| Formula | Symmetry | Functional | Mean electron effective mass [electron masses] |
|---|---|---|---|
| trigonal Ge2SnTe3 | P3m1, trigonal | rVV10 | 0.25 |